Task: estimate the r²SCAN result for interstitial Na in amorphous ZrO2 (mean over sites) (remark: the same calculation in HSE06 failed its lab check; a learned potential made the glass).
Answer: (0/+) thermodynamic transition level above the valence band edge 3.70 eV